Computed values

PBE0@PBE run on Mg3P2 (space group P-3m1), (11-20) surface, 8.3 Å film finished: electron affinity = 2.84 eV